According to r2SCAN+D3(BJ), BiAlSb2Te6 (R3m) has a cell volume per atom of 31.8 Å^3/atom.
According to DFT (PBEsol), ordered Hf0.5Zr0.5O2 (Pc) (biaxial ε∥ = -1.5%, (001) plane) has an energy relative to the unstrained structure of 7.782 meV atom⁻¹ and an average in-plane normal stress (+ tensile, − compressive) of -7.404 GPa.
According to DFT (r2SCAN), YCd4BiO4 (P4/mmm) has a shear modulus (VRH average) of 28.13 GPa, a modulus of elasticity (Hill average) of 75.72 GPa, an elastic stiffness c11 of 125.1 GPa, an elastic stiffness c12 of 86.69 GPa, an elastic stiffness c13 of 54.24 GPa and an elastic stiffness c33 of 108.2 GPa.
At the PBE+U level, Na3Cr3VO8 (C2/m) shows a magnetization M of 0.13 μB/atom.